Calculated properties

With HSE06 ΔSCF on r²SCAN geometries, we obtain for a metal with a share of the trapped electrons at interstitial H (charge -1; with two electrons trapped on metals) in amorphous indium zinc oxide with an atomic In:Zn ratio of 1:3 (remark: not checked against measurements; a learned potential made the glass; most sites may ionize in a larger cell; some sites include a lasting rearrangement of the glass; most sites are probably less stable than at charge +1) a 1σ spread of the Zn 2p core-level binding-energy shift over 20 sites where that atom is Zn of 0.34 eV.
Calculations on the metal atom (of those within 4 Å) whose 1s level changes most at interstitial H (charge +1) in amorphous oxide with a metal composition of In:Ga:Zn = 4:1:1 with HSE06 ΔSCF on r²SCAN geometries (remark: not checked against measurements; a learned potential made the glass; some sites include a lasting rearrangement of the glass) yield a 1σ spread of the Zn 2p core-level binding-energy shift over 4 sites where that atom is Zn of 0.42 eV.
With r²SCAN ΔSCF, we obtain for the nearest metal to an H on metal at an O vacancy holding one H (charge +1) in amorphous indium zinc oxide with an atomic In:Zn ratio of 1:2 (remark: not checked against measurements; a learned potential made the glass; some sites include a lasting rearrangement of the glass) a 1σ spread of the Zn 2p core-level binding-energy shift over 18 sites where that atom is Zn of 0.19 eV.